Simulation summary

gas-phase addition pathway from VOCl$_{3}$ + H$_{2}$O to V(OH)$_{2}$Cl$_{3}$ by ωB97M-V//ωB97X-D3(BJ) (remark: not checked against measurements) -> enthalpy barrier at 298 K with respect to the free reactants on the singlet potential energy surface 141.0 kJ mol⁻¹
gas-phase reaction SiH(CH3)3 → Si(CH3)2 + CH4 by rev-vdW-DF2//PBE0-D3(BJ) (remark: the same calculation in ωB97M-V missed its lab check on main-group barriers) -> activation enthalpy at 298 K (one step) 279.6 kJ mol⁻¹
gas-phase reaction SiCl3OCH3 → SiHCl3 + HCHO by PBE0-D3(BJ) (remark: the same calculation in ωB97M-V missed its lab check on main-group barriers) -> activation enthalpy at 298 K (one step) 327.2 kJ mol⁻¹, Eyring activation entropy at 298 K and 1 bar (single step) -9 J/(mol K)
gas-phase reaction V(OtBu)4 → V(OH)(OtBu)3 + Me2C=CH2 by ωB97M(2)//ωB97M-V (remark: not checked against measurements) -> enthalpy of activation at 298 K (one step) 223.7 kJ mol⁻¹
gas-phase oxygen transfer Rh(acac)(CO) + N2O → RhO(acac)(CO) + N2, acac: acetylacetonate by PW6B95-D3(BJ)//ωB97X-D3(BJ) (remark: the same calculation in ωB97M-V missed its lab check on activation energies; part of the path wasn't followed, so the barrier may be higher) -> Δ‡H at 298 K (triplet PES, referenced to separated reactants) 103.3 kJ mol⁻¹
gas-phase silylation reaction WF$_{6}$ + SiHCl$_{3}$ → W(SiCl$_{3}$)F$_{5}$ + HF by r2SCAN-D4//ωB97X-D3(BJ) (remark: not checked against measurements) -> enthalpy barrier at 298 K with respect to the free reactants on the singlet potential energy surface 214.9 kJ mol⁻¹
gas-phase reaction Si(CH3)2(N(CH3)2)2 + Si(CH3)(OSiH3)3 → Si(CH3)3(N(CH3)2) + Si(OSiH3)3(N(CH3)2), second reactant: a molecular model of a methyl; surface modeled: a low-k organosilicate by PBE0-D3(BJ)//ωB97X-D3(BJ) (remark: not checked against measurements) -> enthalpy barrier at 298 K with respect to the free reactants on the singlet potential energy surface 226.0 kJ mol⁻¹
gas-phase reaction ZnMe(NiPr2) → ZnHMe + iPrN=CMe2 by PBE0-D3(BJ) (remark: not checked against measurements) -> enthalpy of activation at 298 K (one step) 160.6 kJ mol⁻¹, entropy change from reactants to transition state at 298 K and 1 bar, one step -10 J/(mol K)
gas-phase reaction V(NMe2)4 → VH(NMe2)3 + MeN=CH2 by r2SCAN-D4//PBE0-D3(BJ) (remark: not checked against measurements; the saddle lies below the separated products) -> enthalpy of activation at 298 K (one step) 200.4 kJ mol⁻¹
the gas-phase reaction MoOCl4 + SiH(OSiH3)3 → MoO(Si(OSiH3)3)Cl3 + HCl, second reactant: a molecular model of a hydride; surface modeled: silica by ωB97M-V//ωB97X-D3(BJ) (ωB97X-V for some structures) (remark: not checked against measurements) -> enthalpy barrier at 298 K with respect to the free reactants on the singlet potential energy surface 103.6 kJ mol⁻¹
gas-phase oxidative addition RhCp + CH3OH → RhH(CH3O)Cp by ωB97M-V//ωB97X-D3(BJ) (remark: this method missed its lab check on activation energies) -> enthalpy barrier at 298 K with respect to the free reactants on the singlet potential energy surface 17.1 kJ mol⁻¹
gas-phase reaction TeH(CF3) → Te + CHF3 by ωB97M(2)//PBE0-D3(BJ) (remark: not checked against measurements; the products need a change of spin) -> enthalpy of activation at 298 K (one step) 205.2 kJ mol⁻¹
the gas-phase silylation GeH4 + Si2H6 → GeH3SiH3 + SiH4 by r2SCAN-D4//ωB97X-D3(BJ) (remark: not checked against measurements) -> enthalpy barrier at 298 K with respect to the free reactants on the singlet potential energy surface 280.2 kJ mol⁻¹
the gas-phase reaction MoCp2 + HOSiH2OSiH2OH → MoH(OSiH2OSiH2OH)Cp2, second reactant: a molecular model of a pair of neighbouring silanols; surface modeled: silica by PW6B95-D3(BJ)//ωB97X-D3(BJ) (remark: not checked against measurements; a proton relay through the neighboring OH wasn't searched, and can be far lower) -> enthalpy barrier at 298 K with respect to the free reactants on the singlet potential energy surface -5.3 kJ mol⁻¹
gas-phase reaction NiCp2 + NH3 → NiCp(NH2) + CpH by ωB97M-V//PBE0-D3(BJ) (remark: not checked against measurements; the barrier from the reactants' complex may be much higher) -> single-step enthalpy of the transition state relative to separated reactants at 298 K 137.2 kJ mol⁻¹, single-step Gibbs energy of the transition state relative to separated reactants at 298 K and 1 bar 174 kJ mol⁻¹, single-step Gibbs energy of the transition state relative to separated reactants at 500 K and 1 bar 202 kJ mol⁻¹, single-step Gibbs energy of the transition state relative to separated reactants at 700 K and 1 bar 229 kJ mol⁻¹
gas-phase reaction SiH2F2 → SiF2 + H2 by PBE0-D3(BJ) (remark: the same calculation in ωB97M-V missed its lab check on main-group barriers) -> activation enthalpy at 298 K (one step) 341.4 kJ mol⁻¹, Eyring activation entropy at 298 K and 1 bar (single step) 7 J/(mol K)